β-Li$_3$PO$_4$ in Pmn2$_1$, Br$_\text{O}$ (site 3 of 3), 1 out of 16 by DD-r2SCANH (remark: doubtful) -> theoretical largest E$_g$ near the Fermi energy 4.670 eV [experimental value: undoped Li3PO4 (γ, Pnma): band gap = 8.0 eV (single crystal)]